Calculated properties

Compound & Symmetry & System & Functional & Remark & Result \\
\hline
W_6 cluster on β-Si3N4(10-10) with 4.5 NH2 and 4.5 NH groups per nm² & - & most favorable adsorption geometry found, cluster unreacted with the surface & r²SCAN+rVV10 & this method missed its lab check; may include a change of the surface itself; rests on an intact structure that is metastable against reacting with the surface & binding energy per atom against isolated adatoms (positive if bound) 4.02 eV; energy to detach one atom as an isolated adatom 5.12 eV \\
alpha-quartz SiO2 & P3221 & C on Si's site next to F on O's site, in its lowest form at each charge & DFT-HSE06 & its two charges lie on unlike sites or axes; not checked against measurements & transition level above valence band (+1/0) 5.00 eV; pressure coefficient of the transition level's height above the valence band (+1/0) 112 meV/GPa; pressure coefficient of the transition level's depth below the conduction band (+1/0) -7 meV/GPa \\
MoF(ad) + H(ad) → Mo(ad) + HF(ad) on Mo(111) & - & - & RPBE//rev-vdW-DF2 & the saddle is only one stage's, and another may be higher; DFT didn't follow the whole path & activation barrier from the separately adsorbed reactants 1.87 eV \\
reduced-density amorphous InGaZnO4 (ρ = 5.24 g cm⁻³) & - & metal with a share of the trapped electrons at interstitial H (charge -1; with two electrons trapped on metals) & LAK ΔSCF on r²SCAN geometries & not checked against measurements; a learned potential made the glass; without the cell's charged background, about 0.2 eV higher per unit of positive charge; most sites include a lasting rearrangement of the glass; most sites are probably less stable than at charge +1 & core-level Ga 2p binding-energy shift (relative to its element's mean in the defect-free film, mean over 10 sites where that is Ga) -0.37 eV; core-level Ga 2p binding-energy shift (relative to its element's mean in the defect-free film, lowest of 10 sites where that is Ga) -0.77 eV; core-level Ga 2p binding-energy shift (relative to its element's mean in the defect-free film, highest of 10 sites where that is Ga) -0.14 eV \\
anatase titania & I4_1/amd & interstitial Mo atom, at the chemical-potential limit giving the lowest formation energy, Δμ(Mo) = 0 eV (elemental reference) & r²SCAN with HSE06 band edges & a lower state may be missing; not checked against measurements & formation energy with Fermi level at valence band top (charge +3) -7.73 eV; formation energy with Fermi level at valence band top (charge +2) -4.73 eV \\
RuAl (CsCl prototype), Σ5 (210)[001] symmetric tilt GB, S on Ru site & - & most compressed Ru substitutional site, solute coverage 1/1.19 nm⁻² & DFT-r2SCAN & not checked against measurements & segregation energy from a substitutional site in bulk RuAl (negative if bound) -0.14 eV \\
clean amorphous HfO2 surface & - & ligand transfer O* + SiF4 → O-SiF3* + F*, which hands F to a top Hf atom (originally bonded to 5 O), 1.19 nm² supercell & r²SCAN+rVV10 & not checked against measurements; a ligand has nearly transferred in the adsorbed state; one patch of a glass that a learned potential made & adsorption energy before reaction (negative if bound) -2.43 eV \\
2×1 reconstruction of the clean Si(001) surface & - & reaction NH3(g) → NH2* + H* (dissociative adsorption) at the two atoms of one dimer (bare Ge and bare Ge), 2.36 nm² supercell & r²SCAN+rVV10 & this method missed its lab check on barriers; the adsorbed state is at another site & activation barrier (from the adsorbed state) 1.69 eV \\
clean (0001) surface of Ru & - & reaction WCl5 → WCl4* + Cl* (dissociative adsorption), 1.01 nm² supercell & transition-state theory on r²SCAN+rVV10 & this method missed its lab check on barriers & log10 of the rate constant of crossing the barrier in s⁻¹ (from the adsorbed state, 100 °C) 10.4; log10 of the rate constant of crossing the barrier in s⁻¹ (from the adsorbed state, 200 °C) 10.9; log10 of the rate constant of crossing the barrier in s⁻¹ (from the adsorbed state, 300 °C) 11.2; log10 of the rate constant of crossing the barrier in s⁻¹ (from the adsorbed state, 400 °C) 11.5 \\
calcium fluoride & Fm-3m & interstitial Cu atom, at the global minimum of its migration energy profile & DFT-HSE06 & not checked against measurements & isotropic principal value of the elastic dipole (positive if it expands the crystal) (charge +1, Fermi level at the valence band top) 4.5 eV \\
gas-phase reaction Si(NMe2)4 + H2O → Si(NMe2)3(OH) + HNMe2 & - & - & r²SCAN-D4//PBE0-D3(BJ) & not checked against measurements; the barrier from the reactants' complex may be much higher & activation enthalpy at 298 K (one step, from separated reactants) 88.4 kJ/mol \\
bare TiN(100) surface versus an amorphous SiO2 surface with 4.1 OH per nm² & - & initial uptake of (2,4-dimethylpentadienyl)(ethylcyclopentadienyl)ruthenium after the inhibitor aniline (100 Pa; a full layer wherever it stays), under 10 Pa of precursor & transition-state theory on r²SCAN+rVV10 (no better than guessing on published processes) & this method missed its lab check on sticking probabilities; first steps on ideal surfaces, not a film's selectivity; one patch of a glass that a learned potential made; the slab has a lower form; this approach missed its lab check on selectivity; uptake on SiO2 is rough; uptake on TiN(100) is rough & log10 of the uptake rate on TiN(100) over that on SiO2 (250 °C) -45.9; log10 of the uptake rate on TiN(100) over that on SiO2 (350 °C) -39.5 \\
LaAuGe & P6_3mc & cell and coordinates from the r²SCAN meta-GGA & DFT-r2SCAN & - & product ρλ of resistivity and mean free path (constant mean free path, along a) 63.1 ×10⁻¹⁶ Ω m²; product ρλ of resistivity and mean free path (constant mean free path, along c) 166 ×10⁻¹⁶ Ω m²; product ρλ of resistivity and mean free path (constant mean free path, from the conductivity's mean over directions) 79.5 ×10⁻¹⁶ Ω m² \\
theta-aluminium oxide & - & O monovacancy, charge -1, spin 1/2, on the O site with 3 Al at a mean 1.79 Å, about Cs symmetry, nucleus: O with 4 Al at 1.80 to 2.00 Å, 1.96 Å from the atom with the most spin & DD-PBE0 on HSE06 geometries & - & isotropic ¹⁷O hyperfine coupling a -2.89 MHz; axial ¹⁷O hyperfine coupling b (A∥ = a + 2b) -0.31 MHz; quadrupole coupling eQVzz/h of ¹⁷O -1.04 MHz; net spin on the atom (in its Voronoi cell) 0.001 electrons \\
(0001) face of SiC (4H polytype) in which every outermost silicon atom carries one hydrogen atom & - & N atom (in C6H18HfN3; bonded to 2 C and Hf; one of 3 alike) of the adsorbed product of the step Si-H* + Hf(NMe2)4 → Si-Hf(NMe2)3* + HNMe2, coverage = 1.02/nm2 & r²SCAN ΔSCF on r²SCAN+rVV10 geometries & not checked against measurements; the product may have lower forms & core-level N 1s binding-energy shift (relative to N bonded to 2 C and Hf in gaseous Hf(NMe2)4) 0.29 eV; initial-state part of the N 1s shift (relative to N bonded to 2 C and Hf in gaseous Hf(NMe2)4) 1.46 eV; final-state (screening) part of the N 1s shift (relative to N bonded to 2 C and Hf in gaseous Hf(NMe2)4) -1.17 eV \\
copper & Fm-3m & solute element Mn at the (100)-oriented free surface, surface: vicinal (9 -1 1) (no reconstruction), step-edge direction: [011], terrace width: 11.4 Å, coverage: 1 Mn per 7.6 Å of step, reference: Mn substituted for top-layer Cu at mid-terrace & DFT-PBEsol & not checked against measurements & site energy (in place of a step-edge Cu atom) 0.07 eV; site energy (in place of a top-layer Cu atom at the step's foot) -0.04 eV; site energy (attached to the step as an adatom, with the extra Cu atom at the bulk's energy) 0.33 eV; site energy (as an adatom on the terrace, with the extra Cu atom at the bulk's energy) 0.91 eV \\